First-principles data

| compound | symmetry | system | theory | remark | result |
|---|---|---|---|---|---|
| monoclinic HfO2 | P21/c | Nb on Hf's site next to a vacancy of O, on the O site with 4 Hf neighbours at a mean 2.20 Å, net spin 0 μB at charge +1 and 1 μB at charge 0 | DFT-HSE06 | - | charge-state transition level (+/0) referenced to the VBM 3.89 eV; charge-state transition level (+/0) under the CBM 1.83 eV |
| wurtzite BeO | P63mc | H–H defect pair (H_i–H_i), in its lowest form at each charge | DFT-HSE06 | the pair may not be bound; not checked against measurements | charge-state transition level (2+/0) referenced to the VBM 3.97 eV; d(E_T − E_V)/dp, +2/0 level -7 meV/GPa; d(E_C − E_T)/dp, +2/0 level 57 meV/GPa |
| an adatom of O on free-standing monolayer SnO | - | - | DFT-HSE06 | such values missed their lab check | charge-state transition level (2+/0) referenced to the VBM 0.62 eV; charge-state transition level (2+/0) under the CBM 3.37 eV; (+2/0) charge transition level relative to the vacuum level -5.48 eV; charge-state transition level (0/2-) referenced to the VBM 2.60 eV; charge-state transition level (0/2-) under the CBM 1.40 eV; (0/-2) charge transition level relative to the vacuum level -3.50 eV |
| α-Al2O3 | - | Sb incorporated on the Al sublattice (Sb_Al) | DD-RSH-CAM | a charge may not be stable; the host's gap may be too wide | charge-state transition level (0/-) referenced to the VBM 8.06 eV; charge-state transition level (0/-) under the CBM 1.92 eV; charge-state transition level (-/2-) referenced to the VBM 8.14 eV; charge-state transition level (-/2-) under the CBM 1.84 eV |
| 4H-SiC | P63mc | Y incorporated on the Si sublattice (Y_Si), in its lowest form at each charge | DFT-HSE06 | the spin is unsure; not checked against measurements | charge-state transition level (+/0) referenced to the VBM 0.23 eV; d(E_T − E_V)/dp, +1/0 level 3 meV/GPa; d(E_C − E_T)/dp, +1/0 level -1 meV/GPa |
| wurtzite CdSe | P63mc | Sb on Se's site | DD-RSH-CAM | spin-orbit coupling matters here, and is left out; this method missed its lab check | charge-state transition level (3+/0) referenced to the VBM 0.59 eV; charge-state transition level (3+/0) under the CBM 1.52 eV; charge-state transition level (0/-) referenced to the VBM 1.20 eV; charge-state transition level (0/-) under the CBM 0.91 eV |
| one N atom replacing one O atom in amorphous In-Ga oxide (In:Ga atomic ratio 2:1) | - | at an O site originally bonded to Ga at 1.92 Å, Ga at 1.94 Å, In at 2.06 Å | HSE06 (relaxed in HSE06) | a learned potential made the glass; not checked against measurements, and a related check on crystals missed; one site in one model; the glass itself moved as HSE06 relaxed it | charge-state transition level (+/-) referenced to the VBM 2.28 eV |
| alpha-GeTe | R3m | F interstitial (F_i) | DD-RSH-CAM + a hydrogenic model with r2SCAN's band mass | a lower state may be missing; spin-orbit coupling matters here, and is left out; this method missed its lab check | charge-state transition level (0/-) referenced to the VBM 0.00 eV; charge-state transition level (0/-) under the CBM 0.55 eV |
| O_ads on free-standing monolayer puckered SnS | - | - | rev-vdW-DF2 | an unsure charge correction; its spin or shape changed in this method; such values missed their lab check | charge-state transition level (0/2-) referenced to the VBM 1.16 eV; charge-state transition level (0/2-) under the CBM 0.35 eV; (0/-2) charge transition level relative to the vacuum level -3.63 eV |
| N_O defect in a-In-Ga-Zn-O with a cation ratio of In:Ga:Zn = 1:2:1 | - | at an O site originally bonded to Ga at 1.95 Å, Ga at 1.98 Å, Zn at 2.03 Å, In at 2.16 Å | DFT-r2SCAN | a learned potential made the glass; not checked against measurements, and a related check on crystals missed; one site in one model | charge-state transition level (+/-) referenced to the VBM 0.94 eV |
| cubic Dy2O3 | - | P interstitial (P_i) | DFT-HSE06 | a lower state may be missing; an unsure finite-size correction; the host's gap may be too narrow; this method missed its lab check; 4f levels left out | charge-state transition level (5+/3+) referenced to the VBM 2.07 eV; charge-state transition level (5+/3+) under the CBM 3.40 eV |
| α-quartz SiO2 | P3221 | Hg incorporated on the Si sublattice (Hg_Si), net spin 0 μB at charge 0 and 1 μB at charge -1, in a metastable form at charge -1 | DFT-HSE06 | - | charge-state transition level (0/-) referenced to the VBM 3.18 eV; charge-state transition level (0/-) under the CBM 4.64 eV |
| orthorhombic GeSe | - | Ta incorporated on the Ge sublattice (Ta_Ge) | r2SCAN+rVV10 with HSE06 band edges | spin-orbit coupling matters here, and is left out; less sure for a partly filled d or f shell | charge-state transition level (3+/+) referenced to the VBM 0.38 eV; charge-state transition level (3+/+) under the CBM 0.98 eV; charge-state transition level (+/0) referenced to the VBM 0.56 eV; charge-state transition level (+/0) under the CBM 0.80 eV; charge-state transition level (0/-) referenced to the VBM 0.97 eV; charge-state transition level (0/-) under the CBM 0.39 eV |
| Ag on In's site in free-standing monolayer InSe | - | - | r2SCAN+rVV10 | such values missed their lab check | charge-state transition level (2+/+) referenced to the VBM -0.69 eV; charge-state transition level (2+/+) under the CBM 2.76 eV; (+2/+1) charge transition level relative to the vacuum level -6.96 eV; charge-state transition level (+/0) referenced to the VBM -0.17 eV; charge-state transition level (+/0) under the CBM 2.24 eV; (+1/0) charge transition level relative to the vacuum level -6.44 eV |
| hexagonal GaN | - | B–vacancy defect pair (B_Ga–Va_Ga), net spin 3 μB at charge 0 and 2 μB at charge -1, in a metastable form at charge -1 | HISS | the spin is unsure; this method missed its lab check | charge-state transition level (0/-) referenced to the VBM 1.88 eV; charge-state transition level (0/-) under the CBM 2.18 eV |
| LiNbO3-type LiTaO3 | - | Si incorporated on the O sublattice (Si_O) | DD-RSH-CAM | - | charge-state transition level (4+/2+) referenced to the VBM 5.23 eV; charge-state transition level (4+/2+) under the CBM 1.39 eV; charge-state transition level (2+/0) referenced to the VBM 5.50 eV; charge-state transition level (2+/0) under the CBM 1.13 eV; charge-state transition level (0/2-) referenced to the VBM 5.59 eV; charge-state transition level (0/2-) under the CBM 1.03 eV |
| α-Si3N4 | P31c | H on N's site, on the 2a site with 3 Si neighbours at a mean 1.73 Å | DD-RSH-CAM | a charge may not be stable | charge-state transition level (0/-) referenced to the VBM 4.94 eV; charge-state transition level (0/-) under the CBM 2.32 eV; charge-state transition level (-/2-) referenced to the VBM 4.97 eV; charge-state transition level (-/2-) under the CBM 2.28 eV |
| rutile SnO2 | - | As incorporated on the O sublattice (As_O) | r2SCAN with HSE06 band edges | a lower state may be missing; an unsure finite-size correction; the host's gap may be too narrow; this method missed its lab check | charge-state transition level (3+/+) referenced to the VBM 2.40 eV; charge-state transition level (3+/+) under the CBM 0.45 eV |
| tetragonal ZrO2 | - | Be incorporated on the Zr sublattice (Be_Zr) | r2SCAN with HSE06 band edges | the host's gap may be too narrow; the carriers probably lie mostly on the host's atoms | charge-state transition level (4+/3+) referenced to the VBM 1.03 eV; charge-state transition level (4+/3+) under the CBM 4.67 eV |
| monoclinic ordered Sc0.125Al0.875N | Cm | W incorporated on the Sc sublattice (W_Sc), an ordered alloy | G0W0@r2SCAN + r2SCAN relaxation energies | spin-orbit coupling matters here, and is left out; less sure for a partly filled d or f shell; an unsure finite-size correction; the host's gap may be too narrow; not converged with the cell's size; not checked against measurements | charge-state transition level (3+/2+) referenced to the VBM 2.14 eV |
| fluorite CeO2 | - | Mo interstitial (Mo_i) | DFT-HSE06 | a lower state may be missing; less sure for a partly filled d or f shell; r2SCAN misplaces the host's 4f levels; a charge may not be stable; the host's gap may be too narrow; this method missed its lab check | charge-state transition level (4+/3+) referenced to the VBM 1.87 eV; charge-state transition level (4+/3+) under the CBM 1.76 eV; charge-state transition level (3+/2+) referenced to the VBM 1.99 eV; charge-state transition level (3+/2+) under the CBM 1.64 eV |
| zinc blende GaAs | F-43m | Si–vacancy defect pair (Si_Ga–Va_As), net spin 1 μB at charge +1 and 0 μB at charge 0 | DD-r2SCAN | one charge is never the lowest (negative U) | charge-state transition level (+/0) referenced to the VBM 0.34 eV; charge-state transition level (+/0) under the CBM 1.01 eV |
| zinc blende GaSb | - | B incorporated on the Sb sublattice (B_Sb) | HSE06 + a hydrogenic model with r2SCAN's band mass | an unsure finite-size correction; spin-orbit coupling matters here, and is left out | charge-state transition level (0/-) referenced to the VBM 0.02 eV; charge-state transition level (0/-) under the CBM 0.86 eV; charge-state transition level (-/2-) referenced to the VBM 0.06 eV; charge-state transition level (-/2-) under the CBM 0.81 eV |
| β-Ga2O3 | C2/m | As on O's site, on the O site with 3 Ga neighbours at a mean 1.91 Å, net spin 1 μB at charge +2 and 0 μB at charge +1, in a metastable form at charge +1 | HISS | one charge is never the lowest (negative U); this method missed its lab check | charge-state transition level (2+/+) referenced to the VBM 2.79 eV; charge-state transition level (2+/+) under the CBM 2.60 eV |